Calculated properties

According to PET-OMat-S (machine-learned potential), Sr3MgFe2O9 (space group P3m1) has a B_0 of 106 GPa.
According to PBEsol+DMFT, Fe1 Ni1 Pt2 (space group P-1) has a calculated bandgap energy of 0.00 eV.
At the PBEsol level, Bi1 C2 Pb3 Y8 (space group Amm2) shows a B_0 of 69 GPa.
According to PET-OMat-S (machine-learned potential), Cu2 Ni7 (space group P-31m) has a lowest optical phonon frequency at Γ (imaginary shown as negative) of 119.6 cm-1.
At the RPA@r2SCAN level, Ni1 Ta3 V2 (space group Cmmm) shows a formation enthalpy of -0.01 eV/atom.
According to PBEsol, CuNb2O6 (space group P42/mnm) has a max. atomic spin moment m_s of 0.613 μB.
According to PBEsol, Fe4 Ni1 (space group I4/m) has a cell parameter a of 6.259 Å, a c lattice constant of 2.835 Å, a density ρ of 8.435 g/cm³ and an avg. NN distance r_NN of 2.428 Å.
At the PET-MAD-S 1.6 (machine-learned potential) level, Al1 Ga2 P1 Se3 (space group Cm) shows a lowest optical phonon frequency at Γ (imaginary shown as negative) of 54.71 cm-1.